Computed values

Co_Ge in ordered GeSe₀.₇₅S₀.₂₅ [P1̄] (an ordered alloy, on the 2i site with 1 S + 2 Se neighbours at a mean 2.53 Å) was studied in r²SCAN+rVV10, where its QTAIM charge of the Co atom with the defect in the 0 charge state equals 0.82 e and its QTAIM charge of the Co atom with the defect in the -1 charge state equals 0.56 e.